First-principles data

| Crystal | Case | Functional | Remark | Result |
|---|---|---|---|---|
| gas-phase reaction Pt(CH2CHCH2)2 → PtH(CH2CHCH2) + CH2CCH2 | - | RPBE//PBE0-D3(BJ) | not checked against measurements | reaction enthalpy at 298 K 210.3 kJ/mol |
| AlN(101̄0) slab with a single H adsorbed on every top-layer N and a single NH₂ on every top-layer Al | band of the symmetric N-H stretch of weakly hydrogen-bonded NH2 bonded to Al (one mode per cell) at the reacting site after the step N-H* + Hf(NMe2)4 → N-Hf(NMe2)3* + HNMe2, supercell cross-section 0.9 nm² | rev-vdW-DF2 | the product may have lower forms | mean length of the stretching bonds 1.023 Å |
| short-circuited W(110)/Hf₀.₅Zr₀.₅O₂(001)/W(110) capacitor with a polar Pca2_1 film | 8 cation planes thick, ordered alloy, bcc W strained to fit the film, abrupt single-domain model, polarization counted from cubic fluorite, with 1 O removed for each outermost cation at its top interface, polarized toward the top interface | LDA on r2SCAN+rVV10 geometries | not checked against measurements | shift of the top interface's electron barrier from the stoichiometric interface's -1.21 eV |
| gas-phase dissociative ionization e⁻ + SiH2(NHMe2) → SiH(NHMe2) + H⁺ + 2 e⁻ | - | CCSD(T)//ωB97X-D3(BJ) | not checked against measurements | thermochemical threshold energy at 0 K 16.94 eV |